According to PBE+D3(BJ), the (11-20) surface of pilsenite (Bi4Te3) (R-3m) (4.4 Å film) (remark: doubtful: it includes the strain energy of another functional's geometry) has a surface energy per unit area of 0.47 J/m2.
At the SevenNet-0 (machine-learned potential) level, a (110)-oriented rock-salt lithium chloride surface (8.9 Å thick layer) shows a surface energy per unit area of 0.33 J/m2.
According to SevenNet-l3i5 (machine-learned potential), the (010) surface of SiO2 (Cc) (8.8 Å film) has a surface energy per unit area of 1.71 J/m2. Measurements on SiO2 (amorphous) find a mean surface energy of 0.259 J/m² (296 K, heat of solution).
At the SevenNet-0 (machine-learned potential) level, the (111) surface of Al₃Co intermetallic (Pm-3m) (8.6 Å thick layer) shows a surface energy per unit area of 0.57 J/m2.
At the PBEsol level, a (110)-oriented alpha-LiBi surface (4.7 Å thick layer) shows a surface energy per unit area of 0.46 J/m2.
According to r2SCAN, the (10-10) surface of wurtzite AlN (P63mc) (13.5 Å film) has a surface energy per unit area of 2.44 J/m2.
At the PBE+D3(BJ) level, a (010)-oriented Hg₃Se₂Te surface (Imm2) (20.4 Å thick layer) (remark: doubtful: it includes the strain energy of another functional's geometry) shows a surface energy per unit area of 0.36 J/m2.
At the PBE level, a (11-20)-oriented ordered MgS₀.₅Se₀.₅ surface (R-3m) (9.4 Å thick layer) (remark: doubtful: it includes the strain energy of another functional's geometry) shows a surface energy per unit area of 0.80 J/m2.
According to PBEsol, a (11-20)-oriented manganese antimonide surface (P6₃/mmc) (8.0 Å thick layer) has a surface energy per unit area of 1.15 J/m2.
At the r2SCAN level, the (010) surface of CoNiSi₂ (cobalt nickel silicide) (Pmn2₁) (5.1 Å thick layer) (remark: doubtful: it includes the strain energy of another functional's geometry) shows a surface energy per unit area of 2.77 J/m2.
According to PET-OMAD-S (machine-learned potential), a (11-20)-oriented TaNbCN surface (P3m1) (4.5 Å thick layer) has a surface energy per unit area of 3.08 J/m2.
At the PBEsol level, a (010)-oriented InAlPAs surface (Cc) (12.2 Å thick layer) shows a surface energy per unit area of 0.74 J/m2.
At the PBE level, a (010)-oriented ordered W₀.₅Mo₀.₅ surface (Cmmm) (4.5 Å thick layer) shows a surface energy per unit area of 2.89 J/m2.
At the PBE+rVV10L level, a (11-20)-oriented β-molybdenum diboride surface (9.1 Å thick layer) (remark: doubtful: it includes the strain energy of another functional's geometry) shows a surface energy per unit area of 3.41 J/m2.
According to PBEsol, the (0001) surface of MnCo₂ intermetallic (P-3m1) (11.9 Å thick layer) (remark: doubtful) has a surface energy per unit area of 2.56 J/m2.
According to PBEsol, the (0001) surface of Cu2HfP2 (P-3m1) (12.1 Å film) has a surface energy per unit area of 0.77 J/m2.
According to rigid-ion Morse (force field), a (010)-oriented ordered Ge₀.₅Si₀.₅O₂ surface (P2₁/c) (8.7 Å thick layer) has a surface energy per unit area of 1.89 J/m2.
At the PW91 level, a (010)-oriented WMoGeSi₃ surface (Amm2) (9.1 Å thick layer) (remark: doubtful: it includes the strain energy of another functional's geometry) shows a surface energy per unit area of 1.97 J/m2.
At the MACE-MPA-0 (machine-learned potential) level, a (110)-oriented aluminum arsenide surface (4.1 Å thick layer) shows a surface energy per unit area of 0.63 J/m2.
At the PBEsol level, a (001)-oriented orthorhombic Ti₃Sn surface (4.7 Å thick layer) shows a surface energy per unit area of 1.71 J/m2.
At the rigid-ion Morse (force field) level, a (010)-oriented ordered Mg₀.₅Zn₀.₅O surface (Cm) (6.5 Å thick layer) shows a surface energy per unit area of 1.27 J/m2.
According to PBEsol, a (010)-oriented Ti₂HfCN₂ surface (Imm2) (4.3 Å thick layer) has a surface energy per unit area of 1.78 J/m2.
According to r2SCAN, a (111)-oriented L12 Co₃Pt surface (4.2 Å thick layer) (remark: doubtful: it includes the strain energy of another functional's geometry) has a surface energy per unit area of 1.95 J/m2.
At the LDA level, a (010)-oriented zirconium diphosphide surface (Pnma) (3.5 Å thick layer) (remark: doubtful: it includes the strain energy of another functional's geometry) shows a surface energy per unit area of 1.43 J/m2.
According to r2SCAN, a (001)-oriented zirconium dodecaboride surface (Fm-3m) (3.7 Å thick layer) (remark: doubtful: it includes the strain energy of another functional's geometry) has a surface energy per unit area of 3.85 J/m2.
According to SevenNet-l3i5 (machine-learned potential), a (100)-oriented ThCr2Si2-type BaPd₂As₂ surface (I4/mmm) (8.9 Å thick layer) has a surface energy per unit area of 0.45 J/m2.
At the PET-MAD-S 1.6+D3(BJ) (machine-learned potential) level, a (11-20)-oriented CuPt-ordered In₀.₅Al₀.₅P surface (R3m) (8.0 Å thick layer) shows a surface energy per unit area of 0.94 J/m2.
According to r2SCAN+D3(BJ), a (0001)-oriented lithium bismuthide surface (P6₃/mmc) (4.3 Å thick layer) (remark: doubtful: it includes the strain energy of another functional's geometry) has a surface energy per unit area of 0.49 J/m2.
According to PET-OMat-S (machine-learned potential), a (10-10)-oriented titanium monoxide surface (P-62m) (11.4 Å thick layer) has a surface energy per unit area of 1.53 J/m2.
At the PBEsol level, a (11-20)-oriented HfZrCN surface (R3m) (6.5 Å thick layer) shows a surface energy per unit area of 3.35 J/m2.
According to LDA, the (11-20) surface of theta-TaN (P-6m2) (5.9 Å film) (remark: doubtful: it includes the strain energy of another functional's geometry) has a surface energy per unit area of 3.81 J/m2.
At the PBEsol level, a (100)-oriented ordered W₀.₅Mo₀.₅O₂ surface (Cmmm) (13.9 Å thick layer) shows a surface energy per unit area of 1.70 J/m2.